formula & space group & functional & remark & alloy formation energy referenced to the Fm-3m phases of lead and zinc [meV/atom] \\
\hline
cubic PbZn$_{3}$ & Pm-3m & MACE-MPA-0 (machine-learned potential) & doubtful: the cell and its end members may not have kept one structure & 187.9 \\
cubic Pb$_{3}$Zn & Pm-3m & r²SCAN & doubtful: it includes the strain energy of another functional's geometry & 163.2 \\